First-principles data

oxygen-vacancy–fluorine complex near the interface of an amorphous HfO2 film on amorphous In3GaZn2O8, 0.0 Å deep in a-HfO2, measured from interface 2; HSE06 hybrid DFT (remark: one site in one model; includes a wider rearrangement of the stack; a lower structure may be missing; not checked against measurements); binding energy (positive if bound) relative to interstitial F 5.7 Å into the amorphous HfO2 (Fermi level at the VBM of amorphous In3GaZn2O8) -1.04 eV; binding energy (positive if bound) relative to interstitial F 5.7 Å into the amorphous HfO2 (Fermi level at mid-gap of amorphous In3GaZn2O8) 1.22 eV; binding energy (positive if bound) relative to interstitial F 5.7 Å into the amorphous HfO2 (Fermi level at the CBM of amorphous In3GaZn2O8) 1.31 eV